Simulation summary

CsCaCrF6 (space group Imma) was studied in r²SCAN+U, where its conduction-band effective mass equals 1.60 m_e.